Simulation summary

scalar-relativistic Hartree-Fock predicts that an isolated pair of neutral K and Cd atoms (lowest electronic state found, head-on collision, by centre-of-mass energy) (remark: not checked against measurements) has a distance of closest approach at 1000 eV of 0.592 Å and a distance of closest approach at 3000 eV of 0.4011 Å. scalar-relativistic ωB97M-V gives an isolated pair of neutral B and Ag atoms (lowest electronic state found, head-on collision, by centre-of-mass energy) (remark: not checked against measurements) a distance of closest approach at 1000 eV of 0.3881 Å and a distance of closest approach at 3000 eV of 0.2471 Å. scalar-relativistic PBE0 gives a pair of neutral Ne and Cu atoms in vacuum (lowest electronic state found, head-on collision, vs. center-of-mass energy) (remark: not checked against measurements) a distance of closest approach at 1 eV of 1.837 Å, a distance of closest approach at 3 eV of 1.550 Å, a distance of closest approach at 10 eV of 1.290 Å, a distance of closest approach at 30 eV of 1.072 Å, a distance of closest approach at 100 eV of 0.833 Å and a distance of closest approach at 300 eV of 0.609 Å. scalar-relativistic LDA predicts that a pair of neutral In and Cs atoms in vacuum (lowest electronic state found, head-on collision, vs. center-of-mass energy) (remark: not checked against measurements) has a distance of closest approach at 1000 eV of 0.737 Å and a distance of closest approach at 3000 eV of 0.531 Å. scalar-relativistic PBE0 predicts that a pair of neutral Co and Sn atoms in vacuum (lowest electronic state found, head-on collision, vs. center-of-mass energy) (remark: not checked against measurements) has a distance of closest approach at 1 eV of 1.882 Å, a distance of closest approach at 3 eV of 1.781 Å, a distance of closest approach at 10 eV of 1.596 Å, a distance of closest approach at 30 eV of 1.367 Å, a distance of closest approach at 100 eV of 1.098 Å and a distance of closest approach at 300 eV of 0.854 Å. scalar-relativistic MP2 predicts that a pair of neutral Cl and Ge atoms in vacuum (lowest electronic state found, head-on collision, vs. center-of-mass energy) (remark: not checked against measurements) has a distance of closest approach at 1 eV of 1.629 Å, a distance of closest approach at 3 eV of 1.567 Å, a distance of closest approach at 10 eV of 1.431 Å, a distance of closest approach at 30 eV of 1.238 Å, a distance of closest approach at 100 eV of 0.967 Å and a distance of closest approach at 300 eV of 0.721 Å. scalar-relativistic CCSD(T) predicts that a pair of neutral Rh and Cs atoms in vacuum (lowest electronic state found, head-on collision, vs. center-of-mass energy) (remark: not checked against measurements) has a distance of closest approach at 1 eV of 1.917 Å, a distance of closest approach at 3 eV of 1.835 Å, a distance of closest approach at 10 eV of 1.673 Å, a distance of closest approach at 30 eV of 1.472 Å, a distance of closest approach at 100 eV of 1.218 Å and a distance of closest approach at 1000 eV of 0.722 Å. scalar-relativistic Hartree-Fock gives a pair of neutral Ar and La atoms in vacuum (lowest electronic state found, head-on collision, vs. center-of-mass energy) (remark: not checked against measurements) a distance of closest approach at 1 eV of 2.642 Å, a distance of closest approach at 3 eV of 2.283 Å, a distance of closest approach at 10 eV of 1.894 Å, a distance of closest approach at 30 eV of 1.542 Å, a distance of closest approach at 100 eV of 1.176 Å and a distance of closest approach at 300 eV of 0.873 Å. scalar-relativistic ωB97M-V predicts that a pair of neutral P and Tl atoms in vacuum (lowest electronic state found, head-on collision, vs. center-of-mass energy) (remark: not checked against measurements; lacks spin-orbit coupling, which matters here) has a distance of closest approach at 1 eV of 1.932 Å, a distance of closest approach at 3 eV of 1.798 Å, a distance of closest approach at 10 eV of 1.588 Å, a distance of closest approach at 30 eV of 1.352 Å and a distance of closest approach at 100 eV of 1.074 Å. scalar-relativistic PBE0 gives a pair of neutral As and Tc atoms in vacuum (lowest electronic state found, head-on collision, vs. center-of-mass energy) (remark: not checked against measurements) a distance of closest approach at 1000 eV of 0.623 Å and a distance of closest approach at 3000 eV of 0.4498 Å. scalar-relativistic LDA predicts that a pair of neutral Cs and Pt atoms in vacuum (lowest electronic state found, head-on collision, vs. center-of-mass energy) (remark: not checked against measurements; lacks spin-orbit coupling, which matters here) has a distance of closest approach at 1 eV of 1.901 Å, a distance of closest approach at 3 eV of 1.839 Å, a distance of closest approach at 10 eV of 1.700 Å, a distance of closest approach at 30 eV of 1.511 Å and a distance of closest approach at 100 eV of 1.262 Å. scalar-relativistic CCSD(T) predicts that an isolated pair of neutral Cu and Ta atoms (lowest electronic state found, head-on collision, by centre-of-mass energy) (remark: not checked against measurements; lacks spin-orbit coupling, which matters here) has a distance of closest approach at 1 eV of 1.875 Å, a distance of closest approach at 3 eV of 1.752 Å and a distance of closest approach at 10 eV of 1.542 Å.